Calculated properties

rVV10 run on In2S3 in Cmc2_1, orthorhombic, 2D sheet, 1-layer finished: ionization energy = 6.89 eV
SCAN+rVV10 run on Sn4TeS7, 2D sheet (remark: doubtful) finished: ionization energy = 6.56 eV
r2SCAN run on Rb2TeSe2 in Cmc2_1, orthorhombic, (110) surface plane, 19.0 Å thick finished: ionization energy = 4.09 eV
HISS+SOC run on wurtzite-derived Mg2SbN3 in Cmc21, (110) surface, 5.1 Å film finished: ionization energy = 6.23 eV
PBEsol run on Mo2RuTe4 in P-1, (010) surface, 13.9 Å film finished: ionization energy = 4.65 eV
HSE06 run on Pb3SnSe4, (110) film, about 12 Å thick ({100} on the underlying cubic axes), with Zn for the outermost Sn finished: ionization energy = 4.40 eV
LDA run on CrPS3Te, sheet finished: ionization energy = 5.62 eV
HSE06 run on LiNaTe in Pnma, orthorhombic, (010) surface plane, 11.4 Å thick finished: ionization energy = 5.13 eV
r2SCAN run on Ga3SeS2, sheet (remark: doubtful) finished: ionization energy = 6.16 eV
HSE06+D3 run on CaPS3 in R-3, rhombohedral, 2D sheet, 4-layer stack finished: ionization energy = 7.51 eV
LDA run on MoW2Ta2S10, 2D sheet finished: ionization energy = 6.00 eV
rev-vdW-DF2 run on Cu2LiKCl4 in I222, orthorhombic, (001) surface plane, 16.0 Å thick (remark: doubtful: the result may owe much to the strain of another method's geometry) finished: ionization energy = 5.47 eV
PBEsol run on MgCd2STe2 in Imm2, (010) surface, 19.9 Å film finished: ionization energy = 5.51 eV
HSE06 run on ZrRa2O4 in I4/mmm, tetragonal, (001) surface plane, 13.8 Å thick finished: ionization energy = 4.22 eV
r2SCAN run on ZnCaSbH in R-3m, rhombohedral, (11-20) surface plane, 10.8 Å thick finished: ionization energy = 4.36 eV
optB88-vdW run on Sr2TeH2 in I4/mmm, tetragonal, (100) surface plane, 12.3 Å thick finished: ionization energy = 2.07 eV